Simulation summary

Formula & Symmetry & Functional & Reflectance (450 nm) [%] & Reflectance (550 nm) [%] & Reflectance (633 nm) [%] & Reflectance (650 nm) [%] \\
\hline
orthorhombic intermetallic Pd$_{6}$Cu$_{5}$Ag & Cmmm & r2SCAN & 53 & 59 & 64 & 64 \\
tetragonal intermetallic Sc$_{5}$AuGa$_{2}$ & I4/mcm & r2SCAN & 37 & 44 & 56 & 57 \\
Lu2CTe & P63/mmc & r2SCAN & 34 & 36 & 37 & 37 \\
orthorhombic intermetallic BaAgAuGa$_{2}$ & Imm2 & r2SCAN & 58 & 63 & 68 & 67 \\
tetragonal intermetallic Fe$_{2}$NiPd & I4/mmm & r2SCAN & 57 & 61 & 63 & 63 \\
La5Mg4Zn4 & I4/m & r2SCAN & 59 & 64 & 61 & 61 \\
TiNbCrIr & F-43m & r2SCAN & 63 & 63 & 66 & 67 \\
orthorhombic intermetallic PtCu$_{5}$Au$_{6}$ & Immm & r2SCAN & 52 & 62 & 66 & 67 \\
cubic LiCo$_{2}$Ge (lithium cobalt germanide) & Fm$\bar{3}$m & r2SCAN & 46 & 53 & 59 & 58 \\
cubic intermetallic LaYIn$_{4}$ & F$\bar{4}$3m & r2SCAN & 51 & 63 & 63 & 61 \\
tetragonal ordered BaMg$_{0.5}$Zn$_{1.5}$Pt$_{2}$ & P$\bar{4}$m2 & r2SCAN & 44 & 54 & 59 & 59 \\
tetragonal intermetallic Ta$_{5}$Tc$_{4}$Os & P4/mmm & r2SCAN & 58 & 61 & 58 & 57 \\
tetragonal intermetallic Sc$_{2}$ZrAg & P4/mmm & r2SCAN & 52 & 57 & 59 & 59 \\
monoclinic Y$_{6}$C$_{2}$ON$_{2}$ & C2/m & r2SCAN & 25 & 29 & 31 & 31 \\
hexagonal Ta$_{2}$Ni$_{3}$Si (tantalum nickel silicide) & P6$_{3}$/mmc & r2SCAN & 52 & 55 & 55 & 56 \\
hexagonal In$_{2}$Nb$_{3}$Se$_{4}$S$_{2}$ & P$\bar{6}$m2 & r2SCAN+rVV10 & 45 & 42 & 38 & 38 \\
orthorhombic intermetallic Pd$_{2}$CuIn & Pmmn & r2SCAN & 50 & 57 & 61 & 62 \\
orthorhombic intermetallic La$_{6}$Mg$_{5}$Zn & Cmmm & r2SCAN & 59 & 58 & 63 & 63 \\
Mg3HfPt4 & Pmma & r2SCAN & 56 & 59 & 63 & 63 \\
orthorhombic intermetallic Sr$_{5}$CaAu$_{6}$ & Immm & r2SCAN & 23 & 42 & 58 & 60 \\
orthorhombic HoVB$_{4}$ (holmium vanadium boride) & Pbam & r2SCAN & 45 & 46 & 47 & 48 \\
orthorhombic SrPd$_{4}$As$_{2}$ (strontium palladium arsenide) & Cmmm & r2SCAN & 46 & 45 & 50 & 51 \\
TiTaSe & P4/nmm & r2SCAN+rVV10 & 42 & 43 & 41 & 41 \\
orthorhombic intermetallic CsCd$_{2}$ & Imma & r2SCAN & 56 & 49 & 44 & 43 \\